| formula | space group | method | result |
|---|---|---|---|
| Mg3Ni2In4 | C2/m | r2SCAN | unscreened free-electron (Drude) plasma energy 5.38 eV; minimum unscreened plasma energy over polarizations 4.96 eV; lowest-energy plasmon 11.63 eV; quasi-static Q<sub>LSPR</sub> (−ε<sub>1</sub>/ε<sub>2</sub>) at 633 nm 0.54; solar absorptivity of the opaque material 30 %; light transmittance τ<sub>v</sub> of a 10 nm layer 18 % |
| tetragonal Ba<sub>2</sub>AuIn<sub>4</sub>Ge<sub>3</sub> | P-4m2 | r2SCAN | unscreened free-electron (Drude) plasma energy 3.14 eV; minimum unscreened plasma energy over polarizations 1.24 eV; lowest-energy plasmon 11.16 eV; quasi-static Q<sub>LSPR</sub> (−ε<sub>1</sub>/ε<sub>2</sub>) at 633 nm 0.04; solar absorptivity of the opaque material 39 %; light transmittance τ<sub>v</sub> of a 10 nm layer 21 % |
| Ca2Ag9Sn | R-3m | r2SCAN | unscreened free-electron (Drude) plasma energy 4.51 eV; minimum unscreened plasma energy over polarizations 4.38 eV; lowest-energy plasmon 9.15 eV; quasi-static Q<sub>LSPR</sub> (−ε<sub>1</sub>/ε<sub>2</sub>) at 633 nm 0.96; solar absorptivity of the opaque material 27 %; light transmittance τ<sub>v</sub> of a 10 nm layer 30 % |
| tetragonal YRhGa<sub>3</sub>Ge | I4mm | r2SCAN | unscreened free-electron (Drude) plasma energy 4.03 eV; minimum unscreened plasma energy over polarizations 2.49 eV; lowest-energy plasmon 14.98 eV; solar absorptivity of the opaque material 41 %; light transmittance τ<sub>v</sub> of a 10 nm layer 19 %; width of the energy range where the principal components of Re ε differ in sign 0.00 eV |
| tetragonal Ca<sub>2</sub>ScRh<sub>7</sub>As<sub>3</sub> | I-4m2 | r2SCAN | unscreened free-electron (Drude) plasma energy 3.27 eV; minimum unscreened plasma energy over polarizations 2.55 eV; lowest-energy plasmon 13.01 eV; quasi-static Q<sub>LSPR</sub> (−ε<sub>1</sub>/ε<sub>2</sub>) at 633 nm 0.27; solar absorptivity of the opaque material 39 %; light transmittance τ<sub>v</sub> of a 10 nm layer 27 % |
| rhombohedral AuSnGeAs | R3m | r2SCAN+rVV10 | unscreened free-electron (Drude) plasma energy 4.87 eV; minimum unscreened plasma energy over polarizations 4.50 eV; lowest-energy plasmon 13.13 eV; solar absorptivity of the opaque material 49 %; light transmittance τ<sub>v</sub> of a 10 nm layer 30 %; width of the energy range where the principal components of Re ε differ in sign 0.00 eV |
| ScNiIr2 | P4/mmm | r2SCAN | unscreened free-electron (Drude) plasma energy 5.96 eV; minimum unscreened plasma energy over polarizations 5.06 eV; lowest-energy plasmon 13.06 eV; quasi-static Q<sub>LSPR</sub> (−ε<sub>1</sub>/ε<sub>2</sub>) at 633 nm 0.29; solar absorptivity of the opaque material 33 %; light transmittance τ<sub>v</sub> of a 10 nm layer 17 % |
| hexagonal Ba<sub>3</sub>Cu<sub>2</sub>Zn<sub>4</sub> | P-6m2 | r2SCAN | unscreened free-electron (Drude) plasma energy 3.76 eV; minimum unscreened plasma energy over polarizations 2.82 eV; lowest-energy plasmon 9.18 eV; quasi-static Q<sub>LSPR</sub> (−ε<sub>1</sub>/ε<sub>2</sub>) at 633 nm 1.1; solar absorptivity of the opaque material 33 %; light transmittance τ<sub>v</sub> of a 10 nm layer 43 % |
| tetragonal MoFe<sub>3</sub> | P4/mmm | r2SCAN | unscreened free-electron (Drude) plasma energy 5.05 eV; minimum unscreened plasma energy over polarizations 4.84 eV; lowest-energy plasmon 9.87 eV; quasi-static Q<sub>LSPR</sub> (−ε<sub>1</sub>/ε<sub>2</sub>) at 633 nm 0.06; solar absorptivity of the opaque material 37 %; light transmittance τ<sub>v</sub> of a 10 nm layer 18 % |
| Sc2NiAu | P4/mmm | r2SCAN | unscreened free-electron (Drude) plasma energy 6.36 eV; lowest-energy plasmon 12.48 eV; quasi-static Q<sub>LSPR</sub> (−ε<sub>1</sub>/ε<sub>2</sub>) at 633 nm 0.10; solar absorptivity of the opaque material 40 %; light transmittance τ<sub>v</sub> of a 10 nm layer 50 %; width of the energy range where the principal components of Re ε differ in sign 0.00 eV |
| cubic ordered Ta<sub>0.5</sub>Nb<sub>0.5</sub>Mo | F-43m | r2SCAN | unscreened free-electron (Drude) plasma energy 8.01 eV; lowest-energy plasmon 11.31 eV; quasi-static Q<sub>LSPR</sub> (−ε<sub>1</sub>/ε<sub>2</sub>) at 633 nm 0.09; solar absorptivity of the opaque material 32 %; light transmittance τ<sub>v</sub> of a 10 nm layer 15 %; mean imaginary dielectric constant ε₂ due to interband transitions at wavelengths of 800 to 2500 nm 32 |
| Y5AgZn4 | P4/mmm | r2SCAN | unscreened free-electron (Drude) plasma energy 3.65 eV; minimum unscreened plasma energy over polarizations 3.19 eV; lowest-energy plasmon 12.40 eV; solar absorptivity of the opaque material 47 %; light transmittance τ<sub>v</sub> of a 10 nm layer 30 %; width of the energy range where the principal components of Re ε differ in sign 0.00 eV |